{"compound": "Ba(NO3)Cl", "space_group": "#62", "method": "r2SCAN", "K/μ": 2.26, "longitudinal acoustic velocity [km s⁻¹]": 3.83, "shear wave velocity [km s⁻¹]": 2.02, "mean sound velocity vm [km s⁻¹]": 2.26, "Debye temperature θD [K]": 264, "minimum lattice thermal conductivity [W/(m K)]": 0.68}
{"compound": "CaNi2SiP", "space_group": "#107", "method": "r2SCAN", "remark": "metallic, and in good metals electrons carry most of the heat", "K/μ": 1.69, "longitudinal acoustic velocity [km s⁻¹]": 6.66, "shear wave velocity [km s⁻¹]": 3.83, "mean sound velocity vm [km s⁻¹]": 4.26, "Debye temperature θD [K]": 519, "minimum lattice thermal conductivity [W/(m K)]": 1.3}
{"compound": "Mo3CrB4", "space_group": "Imm2", "method": "r2SCAN", "remark": "metallic, and in good metals electrons carry most of the heat", "K/μ": 1.37, "longitudinal acoustic velocity [km s⁻¹]": 8.49, "shear wave velocity [km s⁻¹]": 5.16, "mean sound velocity vm [km s⁻¹]": 5.70, "Debye temperature θD [K]": 790, "minimum lattice thermal conductivity [W/(m K)]": 2.3}
{"compound": "BaCu2Zn2", "space_group": "#15", "method": "r2SCAN", "remark": "metallic, and in good metals electrons carry most of the heat", "K/μ": 4.11, "longitudinal acoustic velocity [km s⁻¹]": 3.23, "shear wave velocity [km s⁻¹]": 1.38, "mean sound velocity vm [km s⁻¹]": 1.57, "Debye temperature θD [K]": 168, "minimum lattice thermal conductivity [W/(m K)]": 0.44}
{"compound": "C16H14CdN2O6", "space_group": "#15", "method": "r2SCAN+rVV10", "K/μ": 2.50, "longitudinal acoustic velocity [km s⁻¹]": 4.02, "shear wave velocity [km s⁻¹]": 2.05, "mean sound velocity vm [km s⁻¹]": 2.30, "Debye temperature θD [K]": 324, "minimum lattice thermal conductivity [W/(m K)]": 1.0}
{"compound": "Bi3InSn2Se8", "space_group": "#12", "method": "r2SCAN+rVV10", "K/μ": 1.80, "longitudinal acoustic velocity [km s⁻¹]": 3.05, "shear wave velocity [km s⁻¹]": 1.72, "mean sound velocity vm [km s⁻¹]": 1.92, "Debye temperature θD [K]": 187, "minimum lattice thermal conductivity [W/(m K)]": 0.39}
{"compound": "BaLa2S4", "space_group": "#63", "method": "r2SCAN+rVV10", "K/μ": 2.36, "longitudinal acoustic velocity [km s⁻¹]": 4.55, "shear wave velocity [km s⁻¹]": 2.37, "mean sound velocity vm [km s⁻¹]": 2.65, "Debye temperature θD [K]": 256, "minimum lattice thermal conductivity [W/(m K)]": 0.55}
{"compound": "Ti3Fe2In", "space_group": "#123", "method": "r2SCAN", "remark": "metallic, and in good metals electrons carry most of the heat", "K/μ": 2.03, "longitudinal acoustic velocity [km s⁻¹]": 5.31, "shear wave velocity [km s⁻¹]": 2.90, "mean sound velocity vm [km s⁻¹]": 3.23, "Debye temperature θD [K]": 386, "minimum lattice thermal conductivity [W/(m K)]": 1.0}
{"compound": "SrSe2F10", "space_group": "#15", "method": "r2SCAN+rVV10", "K/μ": 2.14, "longitudinal acoustic velocity [km s⁻¹]": 3.47, "shear wave velocity [km s⁻¹]": 1.86, "mean sound velocity vm [km s⁻¹]": 2.08, "Debye temperature θD [K]": 264, "minimum lattice thermal conductivity [W/(m K)]": 0.72}
{"compound": "Sc3Zr2Ag", "space_group": "P4/mmm", "method": "r2SCAN", "remark": "metallic, and in good metals electrons carry most of the heat", "K/μ": 2.21, "longitudinal acoustic velocity [km s⁻¹]": 4.78, "shear wave velocity [km s⁻¹]": 2.54, "mean sound velocity vm [km s⁻¹]": 2.84, "Debye temperature θD [K]": 299, "minimum lattice thermal conductivity [W/(m K)]": 0.69}
{"compound": "LaY2AlC", "space_group": "#123", "method": "r2SCAN", "remark": "metallic, and in good metals electrons carry most of the heat", "K/μ": 1.31, "longitudinal acoustic velocity [km s⁻¹]": 5.51, "shear wave velocity [km s⁻¹]": 3.39, "mean sound velocity vm [km s⁻¹]": 3.74, "Debye temperature θD [K]": 380, "minimum lattice thermal conductivity [W/(m K)]": 0.80}
{"compound": "CaLaAl", "space_group": "P63/mmc", "method": "r2SCAN", "remark": "metallic, and in good metals electrons carry most of the heat", "K/μ": 1.38, "longitudinal acoustic velocity [km s⁻¹]": 4.54, "shear wave velocity [km s⁻¹]": 2.76, "mean sound velocity vm [km s⁻¹]": 3.04, "Debye temperature θD [K]": 291, "minimum lattice thermal conductivity [W/(m K)]": 0.58}